DFT results

DFT-PBEsol predicts that Ac₈O₂₄TmY₇ (P-1) has a non-f band gap (PBEsol, valence from the Hubbard-I limit) of 4.2 eV.